Ti2CuAl5 (space group P4/mmm)
functional: DFT-PBEsol
density of states within about 0.2 eV of the Fermi level: 0.954 states/eV per atom
shear modulus (Hill average): 69.56 GPa
Young's modulus (Hill average): 173.1 GPa
elastic constant C11: 177.7 GPa
elastic constant C12: 99.47 GPa
elastic constant C13: 67.53 GPa